{"compound": "K3CeHo2S6", "space_group": "C2/m", "method": "r2SCAN+rVV10", "net magnetisation (Ho-4f moments not included) [μB per formula unit]": 1, "magnetisation without the holmium 4f contribution [T]": 0.037}
{"compound": "K3Ce2HoS6", "space_group": "C2/m", "method": "r2SCAN+rVV10", "net magnetisation (Ho-4f moments not included) [μB per formula unit]": 0.00}
{"compound": "GdHoCu2O2Se2", "space_group": "P4mm", "method": "r²SCAN", "net magnetisation (Ho-4f moments not included) [μB per formula unit]": 0.00}